Simulation summary

[r2SCAN+rVV10] C₁₂H₁₀CoN₄O₆V₂ in P-1, no. 2: mean combined spin moment of each Co atom and the polarization it induces = 3 μ_B
[r2SCAN+U] CsF₆SrV in Imma, no. 74: mean combined spin moment of each V atom and the polarization it induces = 2 μ_B
[r2SCAN+U] grattarolaite (Fe₃O₇P): mean combined spin moment of each Fe atom and the polarization it induces = 5 μ_B
[r2SCAN+rVV10] C₁₄H₁₂MnN₂O₆ in P2₁/c, no. 14: mean combined spin moment of each Mn atom and the polarization it induces = 5 μ_B
[r2SCAN+U] FeLaO₆TiZn in Pc, no. 7: mean combined spin moment of each Fe atom and the polarization it induces = 5 μ_B
[r2SCAN] Ba₂FeS₃ in Pnma, no. 62: mean combined spin moment of each Fe atom and the polarization it induces = 3.94 μ_B
[r2SCAN+U] BaDy2CuO5 in Pnma: mean combined spin moment of each Cu atom and the polarization it induces = 1 μ_B
[r2SCAN] Ba₂O₆ReY in Fm-3m, no. 225: mean combined spin moment of each Re atom and the polarization it induces = 1.98 μ_B
[r2SCAN+U+rVV10] Cl₆CuPd in C2/m, no. 12: mean combined spin moment of each Cu atom and the polarization it induces = 1 μ_B
[r2SCAN] Pt2AlCrO8 in Immm: mean combined spin moment of each Cr atom and the polarization it induces = 1.23 μ_B
[r2SCAN] Ca2InIrO6 in P21/c: mean combined spin moment of each Ir atom and the polarization it induces = 2 μ_B
[r2SCAN] F₆GaMg in Fm-3m, no. 225: mean combined spin moment of each F atom and the polarization it induces = 0.17 μ_B
[r2SCAN+U] F₆FeFrMn in Imma, no. 74: mean combined spin moment of each Mn atom and the polarization it induces = 5 μ_B, mean combined spin moment of each Fe atom and the polarization it induces = 5 μ_B
[r2SCAN] CoCu₃S₄ in P-43m, no. 215: mean combined spin moment of each Co atom and the polarization it induces = 3.57 μ_B
[r2SCAN+U+rVV10] CsRbMn2Br6 in C2/c: mean combined spin moment of each Mn atom and the polarization it induces = 5 μ_B
[r2SCAN] F₆RhZn in P-31c, no. 163: mean combined spin moment of each Rh atom and the polarization it induces = 1 μ_B
[r2SCAN+U] CrO₇P₂Rb in P2₁/c, no. 14: mean combined spin moment of each Cr atom and the polarization it induces = 3 μ_B
[r2SCAN+U+rVV10] Cs2WBr4F2 in C2/m: mean combined spin moment of each W atom and the polarization it induces = 2 μ_B
[r2SCAN] Cr₃RbS₃ in P6₃/m, no. 176: mean combined spin moment of each Cr atom and the polarization it induces = 3.43 μ_B
[r2SCAN] FeO₆SnSr₂ in P4/mmm, no. 123: mean combined spin moment of each Fe atom and the polarization it induces = 3.98 μ_B
[r2SCAN] MgScTi in P4/nmm, no. 129 (remark: With all its spins parallel, the crystal lies 52 meV per spin above this order in r2SCAN, which is far less than in the model. So its spins don't follow the model, and none of these values can be relied on): mean combined spin moment of each Ti atom and the polarization it induces = 1.42 μ_B
[r2SCAN+U] LaMnO₆SrTi in Pc, no. 7: mean combined spin moment of each Mn atom and the polarization it induces = 4 μ_B
[r2SCAN] Rb3MnH8 in P63mc: mean combined spin moment of each Mn atom and the polarization it induces = 2 μ_B
[r2SCAN] MnSi₃Ta₂ in P6₃/mmc, no. 194: mean combined spin moment of each Mn atom and the polarization it induces = 1.04 μ_B
[r2SCAN] Co₃CrHf₂ in R-3m, no. 166: mean combined spin moment of each Cr atom and the polarization it induces = 2.08 μ_B, mean combined spin moment of each Co atom and the polarization it induces = 1.07 μ_B
[r2SCAN+U] C₄Mn₃O₁₂Sr in R32, no. 155: mean combined spin moment of each Mn atom and the polarization it induces = 5 μ_B
[r2SCAN] AlMnV₆ in Amm2, no. 38: mean combined spin moment of each Mn atom and the polarization it induces = 1.78 μ_B
[r2SCAN] Cu₂Pt₃Rh in P4/mmm, no. 123: mean combined spin moment of each Rh atom and the polarization it induces = 0.97 μ_B
[r2SCAN+U] CrF₈Sc₂ in C2/m, no. 12: mean combined spin moment of each Cr atom and the polarization it induces = 4 μ_B
[r2SCAN+U] ferrous tungstate in Pbcn, no. 60: mean combined spin moment of each Fe atom and the polarization it induces = 4 μ_B
[r2SCAN] O₄PtRu in P2₁/c, no. 14: mean combined spin moment of each Ru atom and the polarization it induces = 1.63 μ_B
[r2SCAN] AsRhV in Pnma, no. 62: mean combined spin moment of each V atom and the polarization it induces = 2.1 μ_B